First-principles data

Q: What does HSE06 ΔSCF give for an O atom (bonded to 3 Al at 1.82 to 1.87 Å; 2.0 Å from the defect's centre; 1.3 Å into the amorphous Al2O3 from the interface) at an O vacancy (charge +2; 0.6 Å into the amorphous In3GaZn2O8 from the interface) in a stack of a-Al₂O₃ on a-In₃GaZn₂O₈ (remark: atoms' shifts narrowly missed their lab check; one small model of the interface; includes a wider rearrangement of the stack; atoms move off their sites)?
A: The core-level O 1s binding-energy shift (relative to the mean line inside the amorphous Al2O3 without the defect) is 1.33 eV.

Task: estimate the HSE06 on r²SCAN geometries result for an O atom (bonded to 2 In and 1 Zn; 3.95 Å from the defect) at interstitial H (charge -1; as H on metal; nearest metals Zn at 1.7 Å, In at 1.9 Å, Zn at 2.2 Å, Zn at 3.3 Å and Zn at 3.3 Å) in amorphous In-Ga-Zn oxide (In:Ga:Zn = 5:1:6) (remark: such values missed their lab check; a learned potential made the glass; usually not the lowest form at this charge).
Answer: quadrupole coupling C_Q of ¹⁷O 3.33 MHz

Q: What does HSE06 ΔSCF on r²SCAN geometries give for a complex of a scandium-for-aluminum substitution and a boron-for-aluminum substitution in AlN (aluminum nitride) (charge 0, atom: Sc with 4 N at 2.03 to 2.08 Å, part of the defect) (remark: such values missed their lab check, which had only other elements)?
A: The core-level Sc 2p binding-energy shift (relative to Sc on Al's site at charge 0) is 0.04 eV.

Task: estimate the ωB97M-V//ωB97X-D3(BJ) result for the gas-phase dissociation CrO2(OEt)2⁺ → CrO2(OEt) + OEt⁺ (rearranged) (remark: not checked against measurements; the double hybrid and the other functionals disagree; the ion is at best metastable).
Answer: dissociation energy at 0 K -0.71 eV

Q: What does transition-state theory with Eckart tunneling on ωB97M-V//ωB97X-D3(BJ) give for gas-phase protolytic ligand exchange between Ga(CH₃)₃ and HN(CH₃)₂ forming Ga(N(CH₃)₂)(CH₃)₂ and CH₄ (remark: this method missed its lab check on rates)?
A: The log10 of the reaction probability per collision (100 °C, high-pressure limit) is -12.9, the log10 of the reaction probability per collision (200 °C, high-pressure limit) is -11.5, the log10 of the reaction probability per collision (300 °C, high-pressure limit) is -10.4 and the log10 of the reaction probability per collision (400 °C, high-pressure limit) is -9.6.

Task: estimate the r²SCAN on HSE06 geometries result for Ni on Hf's site in HfSiO4 [I41/amd] (charge -1, spin 3/2, about Cs symmetry, nucleus: O with 1 Si at 1.62 Å, 1 Hf at 2.10 Å and 1 Ni at 2.13 Å, 2.13 Å from the atom with the most spin, mean of 2 alike) (remark: in a test radical the isotropic part was over 25% off the all-electron value).
Answer: isotropic ¹⁷O hyperfine coupling a -20.3 MHz and axial ¹⁷O hyperfine coupling b (A∥ = a + 2b) -10.1 MHz

Q: What does r²SCAN on HSE06 geometries give for interstitial Ni in alpha-Al2O3 [R-3c] (charge +1, spin 1/2, about Ci symmetry)?
A: The net spin on all the Al atoms is -0.01 electrons, the net spin on all the Ni atoms is 0.88 electrons and the net spin on all the O atoms is 0.13 electrons.

Q: What does r²SCAN give for an O atom (bonded to 3 In and 1 Zn; to 2 In and 1 Zn without the defect; 3.22 Å from the defect) at interstitial H (charge -1; as H on metal; nearest metals Zn at 1.7 Å, Zn at 1.8 Å, Zn at 2.8 Å, Zn at 3.1 Å and In at 3.5 Å) in amorphous ternary oxide containing indium and zinc in a mole ratio of 1 to 1 (remark: not checked against measurements; a learned potential made the glass; usually not the lowest form at this charge; without the cell's charged background, about 0.2 eV higher per unit of positive charge; with the core hole its sign may differ)?
A: The initial-state O 1s binding-energy shift (relative to its element's mean in the defect-free film) is 0.26 eV and the initial-state O 1s binding-energy shift (relative to the same atom without the defect) is 0.19 eV.

Q: What does r²SCAN+rVV10 give for the NH₂–graphite(0001) adsorption system (coverage 0.77 per nm², intact)?
A: The deformation energy of the surface is 0.00 eV, the deformation energy of the adsorbate is 0.00 eV, the interaction energy of the deformed adsorbate and surface is -0.16 eV, the nonlocal dispersion term of the adsorption energy is -0.09 eV, the zero-point energy change on adsorption is 0.04 eV and the highest harmonic wavenumber of the adsorbate is 3444 cm-1.

Task: estimate the HSE result for O-deficient site (V_O) with added S close to the a-HfO₂/a-InGaZnO₄ interface (5.7 Å into the amorphous HfO2 from interface 1) (remark: one site in one model; a metastable level; the defect moves or rebonds away from this site; includes a wider rearrangement of the stack; this method missed its lab check).
Answer: transition level above valence band of amorphous InGaZnO4 (+1/0) 2.39 eV

Task: estimate the r²SCAN+rVV10//rev-vdW-DF2 result for the reaction CH3CH2OH* → CH2CH2OH* + H* on Mo(110) precovered with 1.8 CH2CHCHCH2 per nm² (1.12 nm² cell) (remark: the same calculation in rev-vdW-DF2 missed its lab check on clean surfaces' barriers; the layer has a lower arrangement that the search missed; any barrier to entering the layer is left out).
Answer: energy of the transition state relative to the gas-phase reactant -0.17 eV

Task: estimate the r²SCAN on HSE06 geometries result for a complex of a silicon-for-hafnium substitution and a silicon-for-hafnium substitution in ferroelectric orthorhombic hafnium oxide (charge +1, spin 1/2, about C1 symmetry, nucleus: Si with 5 O at 1.69 to 1.81 Å, part of the defect, 1.81 Å from the atom with the most spin) (remark: a lower, rearranged state exists; the electron may be partly the host's own; the isotropic part lacks core polarization).
Answer: isotropic ²⁹Si hyperfine coupling a 30.0 MHz and axial ²⁹Si hyperfine coupling b (A∥ = a + 2b) -0.33 MHz

Task: estimate the ωB97M-V/SMD//B3LYP-D4 result for OH⁻-induced splitting of AlCl₂(H₂O)-SbH₂ (AlSb model cluster) at its Al–Sb bond under aqueous conditions (3 further explicit waters, etchant at 1 mol/L, hydrolysis) (remark: this method missed its lab check; includes the metal's uptake of water; the metal may hold too few waters).
Answer: Gibbs energy of the reactant complex relative to the separated reactants (25 °C) -80.4 kJ/mol, Gibbs energy of the first transition state relative to the separated reactants (Al-Sb breaks, 25 °C) -59.1 kJ/mol, Gibbs energy of the intermediate relative to the separated reactants (with the bond broken and no new group other than water on the metal, 25 °C) -78.6 kJ/mol, Gibbs energy of the second transition state relative to the separated reactants (H transfer, 25 °C) -71.4 kJ/mol and Gibbs energy of the product complex relative to the separated reactants (25 °C) -152.4 kJ/mol

Task: estimate the HSE result for a silver-for-niobium substitution in B-niobium pentoxide (with the pure elements as reservoirs) (remark: an unsure finite-size correction; a hybrid suits this metal reservoir poorly; not checked against measurements).
Answer: formation energy with Fermi level at valence band top (charge +6) 5.10 eV

Task: estimate the DFT-LDA result for an antiparallel bilayer of GaSe-type AlS on PtS2 in AbC CbbC stacking (sites lettered from the bottom, anions in capitals, strained to a common lattice) (remark: not checked against measurements).
Answer: energy relative to AbC AccA stacking 68.85 meV per unit cell, interlayer spacing between the facing atomic planes 3.677 Å and electrostatic potential step (vacuum above minus below) 73.8 mV

Q: What does HISS + transition-state theory with r²SCAN prefactors give for H at an interstitial site in amorphous In-Sn-Zn oxide (In:Sn:Zn = 3:1:2 at. ratio) (mean over sites) (remark: a learned potential made the glass; not checked against measurements; only 5 of 18 sites gave a value; in r2SCAN it would probably ionise first at some sites; a larger cell would probably lower r2SCAN's barrier at most sites)?
A: The log10 of the lowest-barrier hop's rate per second (charge -1, from H on metal to a hydroxyl, at 100 °C) is 2.2, the log10 of the lowest-barrier hop's rate per second (charge -1, from H on metal to a hydroxyl, at 250 °C) is 5.3 and the log10 of the lowest-barrier hop's rate per second (charge -1, from H on metal to a hydroxyl, at 400 °C) is 7.1.